First-principles data

According to LDA, t-phase Hf₀.₅Zr₀.₅O₂ (space group P42/nmc) (clamped to the polar phase's (101) plane at +1% biaxial strain, in its own lowest orientation, one quasi-random Hf16Zr16O64 cell) (remark: the same calculation in r2SCAN+rVV10 missed its lab check) has a mean static permittivity (at fixed strain) of 49.5, a static permittivity normal to the film (at fixed strain, with its fourfold axis at about 45° to the film's normal) of 39.3, a lowest principal static permittivity (at fixed strain) of 18.8, a middle principal static permittivity (at fixed strain) of 62.1 and a highest principal static permittivity (at fixed strain) of 67.5.
At the LDA level, Al-doped rutile TiO₂ with 2 Al replacing Ti and 1 O vacancy per 8 formula units (lowest arrangement found, (001) film clamped to the lattice of RuO2, space group Cm, the ideal rutile cell's axes a ≤ b, single domain at 0 K and fixed strain) (remark: the same calculation in r2SCAN+rVV10 missed its lab check; undoped rutile TiO2 comes out much too soft) shows a mean static permittivity of 43.9, a static permittivity normal to the film of 63.3, a static permittivity along a of 34.1, a static permittivity along b of 34.1 and a static permittivity along c of 63.3.